Calculated properties

[hybrid DFT (HSE06)] polar orthorhombic (Pca21) ZrO2 with Ho on 6.25% of the cation sites and compensating vacancies on 1.56% of the O sites, relaxed lattice parameters and positions (zero stress), one Zr30Ho2O63 SQS, no configurational averaging (remark: not checked against measurements): BH = 203 GPa, modulus of rigidity (Hill average) = 99 GPa
[DFT (r2SCAN)] polar orthorhombic (Pca21) HfO2 with La on 12.5% of the cation sites and compensating vacancies on 3.12% of the O sites, with the dopants filling adjacent cation planes in turn, normal to the polar phase's a axis, stress-free, Hf28La4O62 cell (remark: not checked against measurements): BH = 204 GPa, modulus of rigidity (Hill average) = 93 GPa
[r²SCAN+rVV10] polar o-Hf0.5Zr0.5O2 co-doped with cation-site La (12.5%) and anion-site F (6.25%), relaxed lattice parameters and positions (zero stress), one Hf14Zr14La4O60F4 SQS, no configurational averaging (remark: not checked against measurements): BH = 198 GPa, modulus of rigidity (Hill average) = 93 GPa
[r²SCAN+rVV10] tetragonal (P42/nmc) ZrO2 with Na on 6.25% of the cation sites and compensating vacancies on 4.69% of the O sites, stress-free, one quasi-random Zr30Na2O61 cell (remark: not checked against measurements): BH = 177 GPa, modulus of rigidity (Hill average) = 71 GPa
[DFT-PBEsol] polar orthorhombic (Pca21) ZrO2 with Ga on 3.12% of the cation sites and V on 3.12% of the cation sites, stress-free, one quasi-random Zr30GaVO64 cell (remark: not checked against measurements): BH = 188 GPa, modulus of rigidity (Hill average) = 91 GPa
[r²SCAN+rVV10] tetragonal (P42/nmc) Hf0.5Zr0.5O2 co-doped with Gd on 6.25% and Ge on 3.12% of the cation sites, with compensating vacancies on 1.56% of the O sites, relaxed lattice parameters and positions (zero stress), one Zr15Hf14Gd2GeO63 SQS, no configurational averaging (remark: not checked against measurements): BH = 203 GPa, modulus of rigidity (Hill average) = 64 GPa
[DFT-PBEsol] N,F-codoped polar orthorhombic Hf0.5Zr0.5O2 (Pca2_1) with N on 3.12% and F on 3.12% of the anion sites, relaxed lattice parameters and positions (zero stress), one Hf16Zr16O60N2F2 SQS, no configurational averaging (remark: not checked against measurements): BH = 217 GPa, modulus of rigidity (Hill average) = 107 GPa
[hybrid DFT (HSE06)] polar orthorhombic (Pca21) ZrO2 with Ba on 3.12% of the cation sites and Mo on 3.12% of the cation sites, stress-free, one quasi-random Zr30BaMoO64 cell (remark: not checked against measurements; uncertain, as one strain is very soft): BH = 157 GPa, modulus of rigidity (Hill average) = 83 GPa